| Crystal | Space group | Case | Functional | Remark | Result | experimental value |
|---|---|---|---|---|---|---|
| Li2TeO4 | Cmcm, orthorhombic | - | PBEsol | - | mass density 4.113 g/cc; average nearest-neighbor distance 1.883 Å; length of lattice vector a 5.884 Å; b lattice parameter 8.947 Å; c-axis lattice parameter 6.304 Å; mean distance d_avg of the 4 nearest atoms from the Te site 1.841 Å | Li2TeO4 (tetragonal, distorted inverse spinel, P4122): density 4.48 g/cm³ (measured density) |
| Pb3Ge5 | Pmm2, orthorhombic | lattice fixed to that of Sn3Ge5 | r2SCAN | - | average nearest-neighbor distance 2.544 Å; mean distance d_avg of the 4 nearest atoms from the Pb site 2.716 Å | - |
| Zn2HfSnO6 | R3 | -0.8% biaxial strain in the (11-20) plane | PBEsol | - | mean atomic volume 11 Å³/atom | - |
| MgHgCd3S5 | R3m, rhombohedral | - | PBEsol | - | mean atomic volume 25 Å³/atom | - |
| InB3N4 | Imm2, orthorhombic | at a pressure of 3 GPa | optB86b-vdW | - | electronic DOS in a window of about ±0.2 eV centered on the Fermi energy 0.089 states/eV per atom | - |
| CaSn2ZnO4 | P4mm, tetragonal | - | LDA | doubtful: it includes the strain energy of another functional's geometry | E_form -1.9 eV per atom | - |
| 27R-SiC | - | +4.5% axial strain in the [0001] direction | HSE06 | - | calculated energy gap 2.7 eV | unstrained SiC (4H): band gap 3.2 eV (approximate value) |
| Sn4Se3S | Pm-3m, cubic | biaxial ε_∥ = +1.2%, (111) plane | PBE | doubtful | total energy per atom referenced to zero strain 1.838 meV/atom | - |
| AlGa3SbP3 | R3m, rhombohedral | - | GFN1-xTB (tight binding) | - | wavenumber of the lowest-lying optical phonon at the Brillouin zone centre (negative if imaginary) 66.47 1/cm | - |
| Mo4S5Se3 | P3m1, trigonal | biaxial ε_∥ = +1%, (0001) plane | rev-vdW-DF2 | - | length of lattice vector a 3.249 Å; c-axis lattice parameter 25.05 Å; mass density 5.664 g/cc; average nearest-neighbor distance 2.451 Å; shortest Mo–X distance (X in the first shell) 2.419 Å; largest Mo–ligand distance in the first coordination shell 2.537 Å | - |
| GeSc2SeTe3 | Imm2, orthorhombic | - | r2SCAN | - | calculated energy gap 0.5 eV | - |
| Pb2ZrSnO6 | P4/mmm | - | PBE | - | average electron effective mass 0.30 m0 | - |
| HfPbSi2O8 | I-4m2, tetragonal | - | PBE | - | m_h* (harmonic average over directions) 2.493 m0 | - |
| wurtzite BeO | P63mc | +2.4% biaxial strain in the (10-10) plane | revPBE+D3(BJ) | doubtful | wavenumber of the lowest-lying optical phonon at the Brillouin zone centre (negative if imaginary) 434.3 1/cm | - |
| HfPtTe4 | P2/m, monoclinic | - | r2SCAN+D3(BJ) | - | shortest Te–X distance (X in the first shell) 2.714 Å; largest Te–ligand distance in the first coordination shell 2.881 Å | - |
| Mo2SSe3 | - | sheet, +2% uniaxial strain along a shortest lattice vector | r2SCAN | doubtful | electron affinity (EA) 4.0 eV | - |
| SnGeSiN4 | Pm, monoclinic | biaxial ε_∥ = -1.5%, (100) plane | PBE | - | largest Si–ligand distance in the first coordination shell 1.825 Å; out-of-plane strain ε_⊥ for the (100) orientation 1.101 % | - |
| L12 LaTl3 | - | - | WC | - | mean atomic volume 28 Å³/atom | - |
| Zr5Al2C3 | R-3m, rhombohedral | - | PBEsol | - | mean atomic volume 16 Å³/atom | - |
| CdHg2Se3 | Imm2, orthorhombic | - | Stillinger-Weber (force field) | without LO-TO splitting | highest Γ-point phonon frequency 240 1/cm | - |
| AgCuIn2 | P4mm, tetragonal | - | rev-vdW-DF2 | - | E_form 0.1 eV per atom | - |
| MgCdZnO3 | Cm, monoclinic | +1% axial strain in the [001] direction | MACE-MPA-0+D3(BJ) (machine-learned potential) | - | total energy per atom referenced to zero strain 0.179 meV/atom; longitudinal stress in uniaxial tension (+) or compression (−) 0.437 GPa | - |
| Zr2InN2 | I4/mmm, tetragonal | at a pressure of 2 GPa | LDA | - | wavenumber of the lowest-lying optical phonon at the Brillouin zone centre (negative if imaginary) 102.3 1/cm | - |
| Si | - | - | PET-MAD-S 1.6 (machine-learned potential) | - | G_H 56.01 GPa; Young's modulus E in the Hill approximation 138.2 GPa; structural energy difference relative to the Cmcm form -125.9 meV/atom; ν_VRH 0.234; estimated Vickers hardness (empirical correlation) 8.457 GPa; speed of sound (longitudinal, polycrystalline) 8.355 km/s | shear modulus 63.7 GPa (300 K), Young's modulus 160 GPa (diamond), Poisson's ratio 0.279, Knoop hardness 1150 kgf/mm² (diamond, 300 K), longitudinal speed of sound 8.929 km/s (298 K, quasi-isotropic) |